DFT results

| Compound | System | Method | d_min(Li–S), q = +1 [Å] | Displacement of Li from the lattice site in charge state +1 [Å] |
|---|---|---|---|---|
| hawleyite (CdS) | Li-for-Cd substitution | r2SCAN meta-GGA | 2.35 | 0.54 |